the gas-phase ligand exchange Rh(Me-amd)(CO)2 + Zn(C2H5)2 → Rh(C2H5)(CO)2 + Zn(Me-amd)(C2H5) (Me-amd: N,N'-dimethylacetamidinate) was studied in transition-state theory with Eckart tunneling on ωB97M-V//ωB97X-D3(BJ) (remark: not checked against measurements; overstated, as the saddle lies below the reactants), where its log10 of the per-collision reaction probability at 100 °C in the high-pressure limit equals -6.8, its log10 of the per-collision reaction probability at 200 °C in the high-pressure limit equals -6.9, its log10 of the per-collision reaction probability at 300 °C in the high-pressure limit equals -6.9 and its log10 of the per-collision reaction probability at 400 °C in the high-pressure limit equals -6.9.

Within transition-state theory with Eckart tunneling on ωB97M-V//ωB97X-D3(BJ), the gas-phase abstraction Rh(EtCp)(cod) + OH → Rh(cyclo[CH2CH2CHCHCH2CHCHCH])(EtCp) + H2O (cod: 1,5-cyclooctadiene) (remark: not checked against measurements) is found to have a log10 of the per-collision reaction probability at 100 °C in the high-pressure limit of -4.2, a log10 of the per-collision reaction probability at 200 °C in the high-pressure limit of -4.1, a log10 of the per-collision reaction probability at 300 °C in the high-pressure limit of -4.0 and a log10 of the per-collision reaction probability at 400 °C in the high-pressure limit of -3.9.

Within transition-state theory with Eckart tunneling on ωB97M-V//ωB97X-D3(BJ), the gas-phase abstraction Al(C2H5)3 + H → Al(CH3CH)(C2H5)2 + H2 is found to have a log10 of the per-collision reaction probability at 100 °C in the high-pressure limit of -4.0, a log10 of the per-collision reaction probability at 200 °C in the high-pressure limit of -3.6, a log10 of the per-collision reaction probability at 300 °C in the high-pressure limit of -3.2 and a log10 of the per-collision reaction probability at 400 °C in the high-pressure limit of -3.0.

the reaction of SiH(CH₃)(OCH₃)₂ with CH₃OH to form SiH(OCH₃)₃ and CH₄ in the gas phase was studied in transition-state theory with Eckart tunneling on ωB97M-V//ωB97X-D3(BJ) (remark: this method missed its lab check on rates), where its log10 of the per-collision reaction probability at 100 °C in the high-pressure limit equals -26.8, its log10 of the per-collision reaction probability at 200 °C in the high-pressure limit equals -22.5, its log10 of the per-collision reaction probability at 300 °C in the high-pressure limit equals -19.6 and its log10 of the per-collision reaction probability at 400 °C in the high-pressure limit equals -17.6.

the gas-phase silylation Sc(Me-amd)Cp2 + Si2H6 → Sc(SiH3)Cp2 + SiH3N(C(CH3)(NCH3))(CH3) (Me-amd: N,N'-dimethylacetamidinate) was studied in transition-state theory with Eckart tunneling on ωB97M-V//ωB97X-D3(BJ) (remark: not checked against measurements; part of the path wasn't followed, so the barrier may be higher), where its log10 of the per-collision reaction probability at 100 °C in the high-pressure limit equals -20.8, its log10 of the per-collision reaction probability at 200 °C in the high-pressure limit equals -18.0, its log10 of the per-collision reaction probability at 300 °C in the high-pressure limit equals -16.2 and its log10 of the per-collision reaction probability at 400 °C in the high-pressure limit equals -15.0.

Within transition-state theory with Eckart tunneling on ωB97M-V//ωB97X-D3(BJ), the reaction of TiBr₂Cl₂ with HCl to form TiBrCl₃ and HBr in the gas phase (remark: this method missed its lab check on rates) is found to have a log10 of the per-collision reaction probability at 100 °C in the high-pressure limit of -12.4, a log10 of the per-collision reaction probability at 200 °C in the high-pressure limit of -10.6, a log10 of the per-collision reaction probability at 300 °C in the high-pressure limit of -9.3 and a log10 of the per-collision reaction probability at 400 °C in the high-pressure limit of -8.4.

the gas-phase protolysis ZrCl4 + CH3CH2OH → Zr(CH3CH2O)Cl3 + HCl was studied in transition-state theory with Eckart tunneling on ωB97M-V//ωB97X-D3(BJ) (remark: this method missed its lab check on rates), where its log10 of the per-collision reaction probability at 100 °C in the high-pressure limit equals -4.3, its log10 of the per-collision reaction probability at 200 °C in the high-pressure limit equals -4.5, its log10 of the per-collision reaction probability at 300 °C in the high-pressure limit equals -4.5 and its log10 of the per-collision reaction probability at 400 °C in the high-pressure limit equals -4.6.

Within transition-state theory with Eckart tunneling on ωB97M-V//ωB97X-D3(BJ), the gas-phase oxidative addition Rh(Me-amd)(CO) + CH4 → RhH(Me-amd)(CH3)(CO) (Me-amd: N,N'-dimethylacetamidinate) (remark: this method missed its lab check on rates; overstated, as the saddle lies below the reactants; may be far slower at low pressure) is found to have a log10 of the per-collision reaction probability at 100 °C in the high-pressure limit of -3.1, a log10 of the per-collision reaction probability at 200 °C in the high-pressure limit of -3.3, a log10 of the per-collision reaction probability at 300 °C in the high-pressure limit of -3.4 and a log10 of the per-collision reaction probability at 400 °C in the high-pressure limit of -3.4.

Within transition-state theory with Eckart tunneling on ωB97M-V//ωB97X-D3(BJ), the gas-phase ligand exchange Hf(N(CH3)2)4 + SiH2Cl2 → Hf(N(CH3)2)3Cl + SiH2ClN(CH3)2 (remark: not checked against measurements; a far lower saddle may exist; overstated, as the saddle lies below the reactants) is found to have a log10 of the per-collision reaction probability at 100 °C in the high-pressure limit of -1.1, a log10 of the per-collision reaction probability at 200 °C in the high-pressure limit of -2.3, a log10 of the per-collision reaction probability at 300 °C in the high-pressure limit of -3.1 and a log10 of the per-collision reaction probability at 400 °C in the high-pressure limit of -3.6.

the bimolecular gas-phase O-transfer step from Ir(CH₂CHCH₂)(CO)₃ + N₂O to IrO(CH₂CHCH₂)(CO)₃ + N₂ was studied in transition-state theory with Eckart tunneling on ωB97M-V//ωB97X-D3(BJ) (remark: this method missed its lab check on rates; the pair may be trapped as a complex; a far lower saddle may exist), where its log10 of the per-collision reaction probability at 100 °C in the high-pressure limit equals -28.6, its log10 of the per-collision reaction probability at 200 °C in the high-pressure limit equals -23.3, its log10 of the per-collision reaction probability at 300 °C in the high-pressure limit equals -19.9 and its log10 of the per-collision reaction probability at 400 °C in the high-pressure limit equals -17.4.

Within transition-state theory with Eckart tunneling on ωB97M-V//ωB97X-D3(BJ), the gas-phase ligand exchange InF3 + SiH(CH3)3 → InHF2 + SiF(CH3)3 (remark: not checked against measurements; overstated, as the saddle lies below the reactants) is found to have a log10 of the per-collision reaction probability at 100 °C in the high-pressure limit of -1.2, a log10 of the per-collision reaction probability at 200 °C in the high-pressure limit of -2.0, a log10 of the per-collision reaction probability at 300 °C in the high-pressure limit of -2.5 and a log10 of the per-collision reaction probability at 400 °C in the high-pressure limit of -2.9.

Within transition-state theory with Eckart tunneling on ωB97M-V//ωB97X-D3(BJ), the gas-phase abstraction SiH(N(CH3)2)3 + CH3 → SiH(N(CH2)(CH3))(N(CH3)2)2 + CH4 is found to have a log10 of the per-collision reaction probability at 100 °C in the high-pressure limit of -8.3, a log10 of the per-collision reaction probability at 200 °C in the high-pressure limit of -7.6, a log10 of the per-collision reaction probability at 300 °C in the high-pressure limit of -7.0 and a log10 of the per-collision reaction probability at 400 °C in the high-pressure limit of -6.5.

Within transition-state theory with Eckart tunneling on ωB97M-V//ωB97X-D3(BJ), Nb(N(CH₃)₂)5 + Si₂H₆ → NbH(N(CH₃)₂)4 + CH₃N(CH₃)SiH₂SiH₃ (gas phase) (remark: not checked against measurements) is found to have a log10 of the per-collision reaction probability at 100 °C in the high-pressure limit of -13.5, a log10 of the per-collision reaction probability at 200 °C in the high-pressure limit of -12.1, a log10 of the per-collision reaction probability at 300 °C in the high-pressure limit of -11.2 and a log10 of the per-collision reaction probability at 400 °C in the high-pressure limit of -10.6.

the gas-phase reaction HfCl4 + Si(OH)3(Si(OH)3) → Hf(Si(OH)3)Cl3 + SiCl(OH)3 (second reactant: a molecular model of an oxygen vacancy, which is an Si-Si bond; surface modeled: silica) was studied in transition-state theory with Eckart tunneling on ωB97M-V//ωB97X-D3(BJ) (remark: not checked against measurements; the pair has a much lower bound form, so the molecule may stay on the site instead; another of the model's groups binds in the highest saddle, which may lie too low; a lower saddle may exist; the pair may be trapped as a complex), where its log10 of the per-collision reaction probability at 100 °C in the high-pressure limit equals -13.3, its log10 of the per-collision reaction probability at 200 °C in the high-pressure limit equals -11.9, its log10 of the per-collision reaction probability at 300 °C in the high-pressure limit equals -11.0 and its log10 of the per-collision reaction probability at 400 °C in the high-pressure limit equals -10.3.

the gas-phase protolysis Pt(CH3)2CpI + HI → Pt(CH3)CpI2 + CH4 was studied in transition-state theory with Eckart tunneling on ωB97M-V//ωB97X-D3(BJ) (remark: this method missed its lab check on rates), where its log10 of the per-collision reaction probability at 100 °C in the high-pressure limit equals -20.0, its log10 of the per-collision reaction probability at 200 °C in the high-pressure limit equals -16.8, its log10 of the per-collision reaction probability at 300 °C in the high-pressure limit equals -14.6 and its log10 of the per-collision reaction probability at 400 °C in the high-pressure limit equals -13.0.

Within transition-state theory with Eckart tunneling on ωB97M-V//ωB97X-D3(BJ), the gas-phase protolysis TaH2Cp2Cl + HCl → TaHCp2Cl2 + H2 (remark: this method missed its lab check on rates) is found to have a log10 of the per-collision reaction probability at 100 °C in the high-pressure limit of -13.7, a log10 of the per-collision reaction probability at 200 °C in the high-pressure limit of -11.7, a log10 of the per-collision reaction probability at 300 °C in the high-pressure limit of -10.3 and a log10 of the per-collision reaction probability at 400 °C in the high-pressure limit of -9.4.

the gas-phase ligand exchange ReCl5 + Al(CH3)3 → Re(CH3)Cl4 + Al(CH3)2Cl was studied in transition-state theory with Eckart tunneling on ωB97M-V//ωB97X-D3(BJ) (remark: not checked against measurements; in ωB97M-V at 300 °C it's limited by collisions, so only an upper bound; a far lower saddle may exist; overstated, as the saddle lies below the reactants; a second search found a slower path, over a saddle; strong spin-orbit coupling is left out), where its log10 of the per-collision reaction probability at 100 °C in the high-pressure limit equals 0.0, its log10 of the per-collision reaction probability at 200 °C in the high-pressure limit equals 0.0, its log10 of the per-collision reaction probability at 300 °C in the high-pressure limit equals -0.1 and its log10 of the per-collision reaction probability at 400 °C in the high-pressure limit equals -0.4.

the gas-phase silylation Cu(dmap)2 + Si2H6 → Cu(SiH3)(dmap) + SiH3OCH(CH2N(CH3)2)(CH3) (dmap: 1-dimethylamino-2-propoxide) was studied in transition-state theory with Eckart tunneling on ωB97M-V//ωB97X-D3(BJ) (remark: not checked against measurements), where its log10 of the per-collision reaction probability at 100 °C in the high-pressure limit equals -11.4, its log10 of the per-collision reaction probability at 200 °C in the high-pressure limit equals -10.3, its log10 of the per-collision reaction probability at 300 °C in the high-pressure limit equals -9.6 and its log10 of the per-collision reaction probability at 400 °C in the high-pressure limit equals -9.1.

Within transition-state theory with Eckart tunneling on ωB97M-V//ωB97X-D3(BJ), the reaction of HfH₂(CH₃O)₂ with H₂ to form HfH₃(CH₃O) and CH₃OH in the gas phase (remark: this method missed its lab check on rates; in ωB97M-V at 300 °C it's limited by the products' separation, so only an upper bound) is found to have a log10 of the per-collision reaction probability at 100 °C in the high-pressure limit of -26.7, a log10 of the per-collision reaction probability at 200 °C in the high-pressure limit of -20.9, a log10 of the per-collision reaction probability at 300 °C in the high-pressure limit of -17.3 and a log10 of the per-collision reaction probability at 400 °C in the high-pressure limit of -15.1.

Within transition-state theory with Eckart tunneling on ωB97M-V//ωB97X-D3(BJ), the reaction of SiHCl(OH)₂ with H₂O to form SiH(OH)₃ and HCl in the gas phase (remark: this method missed its lab check on rates) is found to have a log10 of the per-collision reaction probability at 100 °C in the high-pressure limit of -13.5, a log10 of the per-collision reaction probability at 200 °C in the high-pressure limit of -11.8, a log10 of the per-collision reaction probability at 300 °C in the high-pressure limit of -10.6 and a log10 of the per-collision reaction probability at 400 °C in the high-pressure limit of -9.8.

the gas-phase reaction Mo(MeCp)(CO)(NO) + SiF(OH)(OSiH3)2 → MoH(OSiF(OSiH3)2)(MeCp)(CO)(NO) (second reactant: a molecular model of a silanol beside a fluoride; surface modeled: silica) was studied in transition-state theory with Eckart tunneling on ωB97M-V//ωB97X-D3(BJ) (remark: not checked against measurements; overstated, as the saddle lies below the reactants), where its log10 of the per-collision reaction probability at 100 °C in the high-pressure limit equals -4.6, its log10 of the per-collision reaction probability at 200 °C in the high-pressure limit equals -5.4, its log10 of the per-collision reaction probability at 300 °C in the high-pressure limit equals -5.9 and its log10 of the per-collision reaction probability at 400 °C in the high-pressure limit equals -6.3.

the gas-phase oxidative addition of GeH₄ to Ru(CO)₃ to form RuH(GeH₃)(CO)₃ was studied in transition-state theory with Eckart tunneling on ωB97M-V//ωB97X-D3(BJ) (remark: this method missed its lab check on rates; in ωB97M-V at 300 °C it's limited by collisions, so only an upper bound; overstated, as the saddle lies below the reactants; may be far slower at low pressure), where its log10 of the per-collision reaction probability at 100 °C in the high-pressure limit equals 0.0, its log10 of the per-collision reaction probability at 200 °C in the high-pressure limit equals 0.0, its log10 of the per-collision reaction probability at 300 °C in the high-pressure limit equals 0.0 and its log10 of the per-collision reaction probability at 400 °C in the high-pressure limit equals 0.0.

the gas-phase ligand-exchange reaction Pt(CH₂CHCH₂)₂ + Ga(CH₃)₃ → Pt(CH₂CHCH₂)(CH₃) + Ga(CH₂CHCH₂)(CH₃)₂ was studied in transition-state theory with Eckart tunneling on ωB97M-V//ωB97X-D3(BJ) (remark: not checked against measurements; a lower saddle may exist), where its log10 of the per-collision reaction probability at 100 °C in the high-pressure limit equals -15.4, its log10 of the per-collision reaction probability at 200 °C in the high-pressure limit equals -11.9, its log10 of the per-collision reaction probability at 300 °C in the high-pressure limit equals -10.4 and its log10 of the per-collision reaction probability at 400 °C in the high-pressure limit equals -9.7.

the gas-phase ligand-exchange reaction MoO₂F₂ + SiH(CH₃)₃ → MoH(O)₂F + SiF(CH₃)₃ was studied in transition-state theory with Eckart tunneling on ωB97M-V//ωB97X-D3(BJ) (remark: not checked against measurements), where its log10 of the per-collision reaction probability at 100 °C in the high-pressure limit equals -11.4, its log10 of the per-collision reaction probability at 200 °C in the high-pressure limit equals -10.2, its log10 of the per-collision reaction probability at 300 °C in the high-pressure limit equals -9.4 and its log10 of the per-collision reaction probability at 400 °C in the high-pressure limit equals -8.8.

the reaction of SiH₃N(CH₃)₂ with CH₃CH(CH₃)OH to form SiH₃OCH(CH₃)₂ and HN(CH₃)₂ in the gas phase was studied in transition-state theory with Eckart tunneling on ωB97M-V//ωB97X-D3(BJ) (remark: this method missed its lab check on rates), where its log10 of the per-collision reaction probability at 100 °C in the high-pressure limit equals -13.6, its log10 of the per-collision reaction probability at 200 °C in the high-pressure limit equals -12.2, its log10 of the per-collision reaction probability at 300 °C in the high-pressure limit equals -11.3 and its log10 of the per-collision reaction probability at 400 °C in the high-pressure limit equals -10.6.

Within transition-state theory with Eckart tunneling on ωB97M-V//ωB97X-D3(BJ), the gas-phase abstraction Rh(EtCp)(cod) + CH3 → Rh(cyclo[C(CHCH3)CHCHCHCH])(cod) + CH4 (cod: 1,5-cyclooctadiene) (remark: not checked against measurements) is found to have a log10 of the per-collision reaction probability at 100 °C in the high-pressure limit of -9.2, a log10 of the per-collision reaction probability at 200 °C in the high-pressure limit of -8.3, a log10 of the per-collision reaction probability at 300 °C in the high-pressure limit of -7.6 and a log10 of the per-collision reaction probability at 400 °C in the high-pressure limit of -7.1.

Within transition-state theory with Eckart tunneling on ωB97M-V//ωB97X-D3(BJ), the reaction of AlH(CH₃)I with HI to form AlHI₂ and CH₄ in the gas phase (remark: this method missed its lab check on rates) is found to have a log10 of the per-collision reaction probability at 100 °C in the high-pressure limit of -7.3, a log10 of the per-collision reaction probability at 200 °C in the high-pressure limit of -6.7, a log10 of the per-collision reaction probability at 300 °C in the high-pressure limit of -6.2 and a log10 of the per-collision reaction probability at 400 °C in the high-pressure limit of -5.8.

the reaction of Pt(CH₃)₂(CO)₂ with CH₃OH to form Pt(CH₃O)(CH₃)(CO)₂ and CH₄ in the gas phase was studied in transition-state theory with Eckart tunneling on ωB97M-V//ωB97X-D3(BJ) (remark: this method missed its lab check on rates), where its log10 of the per-collision reaction probability at 100 °C in the high-pressure limit equals -28.3, its log10 of the per-collision reaction probability at 200 °C in the high-pressure limit equals -23.6, its log10 of the per-collision reaction probability at 300 °C in the high-pressure limit equals -20.5 and its log10 of the per-collision reaction probability at 400 °C in the high-pressure limit equals -18.2.

the gas-phase protolysis TaH3Cp2 + N2H4 → TaH3(NH2NH)Cp + CpH was studied in transition-state theory with Eckart tunneling on ωB97M-V//ωB97X-D3(BJ) (remark: this method missed its lab check on rates), where its log10 of the per-collision reaction probability at 100 °C in the high-pressure limit equals -24.6, its log10 of the per-collision reaction probability at 200 °C in the high-pressure limit equals -20.6, its log10 of the per-collision reaction probability at 300 °C in the high-pressure limit equals -17.9 and its log10 of the per-collision reaction probability at 400 °C in the high-pressure limit equals -16.0.

Within transition-state theory with Eckart tunneling on ωB97M-V//ωB97X-D3(BJ), the gas-phase protolysis SiCl3OH + H2O → SiCl2(OH)2 + HCl (remark: this method missed its lab check on rates; part of the path wasn't followed, so the barrier may be higher) is found to have a log10 of the per-collision reaction probability at 100 °C in the high-pressure limit of -14.5, a log10 of the per-collision reaction probability at 200 °C in the high-pressure limit of -12.6, a log10 of the per-collision reaction probability at 300 °C in the high-pressure limit of -11.3 and a log10 of the per-collision reaction probability at 400 °C in the high-pressure limit of -10.3.

the reaction CuI(g) + Si₂Cl₆(g) → Cu(SiCl₃)(g) + SiCl₃I(g) was studied in transition-state theory with Eckart tunneling on ωB97M-V//ωB97X-D3(BJ) (remark: not checked against measurements), where its log10 of the per-collision reaction probability at 100 °C in the high-pressure limit equals -8.4, its log10 of the per-collision reaction probability at 200 °C in the high-pressure limit equals -7.7, its log10 of the per-collision reaction probability at 300 °C in the high-pressure limit equals -7.3 and its log10 of the per-collision reaction probability at 400 °C in the high-pressure limit equals -6.9.

Within transition-state theory with Eckart tunneling on ωB97M-V//ωB97X-D3(BJ), the gas-phase ligand exchange Cu(P(CH3)3)(acac) + AlCl3 → Cu(P(CH3)3)Cl + Al(acac)Cl2 (acac: acetylacetonate) (remark: not checked against measurements; in ωB97M-V at 300 °C it's limited by collisions, so only an upper bound; a lower saddle may exist; overstated, as the saddle lies below the reactants) is found to have a log10 of the per-collision reaction probability at 100 °C in the high-pressure limit of 0.0, a log10 of the per-collision reaction probability at 200 °C in the high-pressure limit of 0.0, a log10 of the per-collision reaction probability at 300 °C in the high-pressure limit of 0.0 and a log10 of the per-collision reaction probability at 400 °C in the high-pressure limit of 0.0.